Simulation summary

Q: What does r²SCAN+rVV10 give for W$_{2}$MoCo$_{3}$ in Pmm2, #25?
A: The electronic density of states near the Fermi level (within about 0.2 eV) is 1.070 states/eV per atom.

Q: What does LDA give for Mg$_{7}$Zn in P$\bar{6}$m2, #187 (-1% uniaxial strain along [1-100]) (remark: doubtful)?
A: The electronic density of states near the Fermi level (within about 0.2 eV) is 0.299 states/eV per atom.

Q: What does vdW-DF2 give for BaLa$_{2}$N$_{2}$ in I4/mmm, #139 (on the lattice of BaY2N2)?
A: The electronic density of states near the Fermi level (within about 0.2 eV) is 0.406 states/eV per atom.

Task: estimate the PBEsol result for Co$_{4}$PdNi in Amm2, #38.
Answer: electronic density of states near the Fermi level (within about 0.2 eV) 0.893 states/eV per atom, DOS spin polarization near E$_{F}$ -67.23 % and largest local spin magnetic moment μ$_{spin}$ 1.719 Bohr magnetons

Q: What does rev-vdW-DF2 give for HfNiGa in P$\bar{6}$2m, #189 (-1.5% biaxial strain in the (0001) plane)?
A: The electronic density of states near the Fermi level (within about 0.2 eV) is 0.420 states/eV per atom.

Q: What does SCAN+rVV10 give for Co$_{2}$AgCu$_{2}$ in I4mm, #107?
A: The electronic density of states near the Fermi level (within about 0.2 eV) is 0.471 states/eV per atom, the DOS spin polarization near E$_{F}$ is -44.94 % and the largest local spin magnetic moment μ$_{spin}$ is 1.841 Bohr magnetons.

Task: estimate the MS0 result for NbSn$_{2}$S$_{3}$Te$_{2}$Se in Cm, #8 (remark: doubtful).
Answer: electronic density of states near the Fermi level (within about 0.2 eV) 0.347 states/eV per atom

Task: estimate the r²SCAN-L result for PdCu2Te6 in P-31m (+1% biaxial strain in the (0001) plane).
Answer: electronic density of states near the Fermi level (within about 0.2 eV) 0.544 states/eV per atom

Task: estimate the WC result for Pd$_{7}$Sn in Fm$\bar{3}$m, #225.
Answer: electronic density of states near the Fermi level (within about 0.2 eV) 1.236 states/eV per atom

Task: estimate the r²SCAN result for YO2 in Fm-3m.
Answer: electronic density of states near the Fermi level (within about 0.2 eV) 1.511 states/eV per atom, average electron speed at the Fermi level 2.134 10⁵ m/s and total energy with respect to the C2/m structure 350.7 meV/atom

Task: estimate the HSE06 result for MAX-phase Mo$_{2}$GaC (-2.4% uniaxial strain along [0001]).
Answer: electronic density of states near the Fermi level (within about 0.2 eV) 0.418 states/eV per atom

Task: estimate the LDA result for Hf2S2SeTe in Cm.
Answer: electronic density of states near the Fermi level (within about 0.2 eV) 0.091 states/eV per atom

Task: estimate the r²SCAN result for CrCo$_{4}$Ga$_{3}$ in Pmmm, #47 (remark: doubtful).
Answer: electronic density of states near the Fermi level (within about 0.2 eV) 0.525 states/eV per atom, DOS spin polarization near E$_{F}$ 63.85 % and largest local spin magnetic moment μ$_{spin}$ 2.468 Bohr magnetons

Q: What does MS-PBEl give for Fe$_{5}$RhPt$_{2}$ in I4/mmm, #139 (+2% biaxial strain in the (001) plane)?
A: The electronic density of states near the Fermi level (within about 0.2 eV) is 0.916 states/eV per atom, the DOS spin polarization near E$_{F}$ is -54.97 % and the largest local spin magnetic moment μ$_{spin}$ is 2.993 Bohr magnetons.

Task: estimate the LAK result for Rh2CuAl in P2/m.
Answer: electronic density of states near the Fermi level (within about 0.2 eV) 0.574 states/eV per atom

Task: estimate the optB86b-vdW result for Ru$_{7}$IrNi$_{2}$ in P3m1, #156.
Answer: electronic density of states near the Fermi level (within about 0.2 eV) 0.966 states/eV per atom

Task: estimate the BEEF-vdW result for CoIr3Ge2 in P-6m2.
Answer: electronic density of states near the Fermi level (within about 0.2 eV) 0.653 states/eV per atom

Q: What does TM give for AuCu$_{3}$ in P4/nmm, #129?
A: The electronic density of states near the Fermi level (within about 0.2 eV) is 0.313 states/eV per atom.

Q: What does rSCAN give for rock-salt aluminum monophosphide?
A: The electronic density of states near the Fermi level (within about 0.2 eV) is 0.283 states/eV per atom and the average electron speed at the Fermi level is 6.451 10⁵ m/s.

Task: estimate the optB86b-vdW result for NbMoN$_{2}$ in P$\bar{3}$m1, #164.
Answer: electronic density of states near the Fermi level (within about 0.2 eV) 0.412 states/eV per atom and average electron speed at the Fermi level 5.871 10⁵ m/s

Task: estimate the rev-vdW-DF2 result for ScSe$_{3}$ in Cmcm, #63 (-2.4% uniaxial strain along [010]).
Answer: electronic density of states near the Fermi level (within about 0.2 eV) 0.230 states/eV per atom, strain energy E$_{s}$ 3.239 meV/atom and σ$_{uniaxial}$ (tensile > 0) -1.918 GPa

Task: estimate the MS-B86bl result for ScTi$_{2}$Fe$_{3}$ in P4/mmm, #123.
Answer: electronic density of states near the Fermi level (within about 0.2 eV) 0.347 states/eV per atom

Q: What does r²SCAN+D3(BJ)-ATM give for Sc$_{3}$TiSn$_{2}$N$_{2}$ in P3m1, #156 (+0.8% biaxial strain in the (0001) plane)?
A: The electronic density of states near the Fermi level (within about 0.2 eV) is 0.390 states/eV per atom, the strain energy E$_{s}$ is 1.870 meV/atom and the average in-plane normal stress (+ tensile, − compressive) is 2.240 GPa.

Q: What does N12 give for Ge$_{6}$SiC in P3m1, #156 (-1.2% biaxial strain in the (0001) plane)?
A: The electronic density of states near the Fermi level (within about 0.2 eV) is 0.088 states/eV per atom, the strain energy E$_{s}$ is 3.611 meV/atom and the average in-plane normal stress (+ tensile, − compressive) is -2.335 GPa.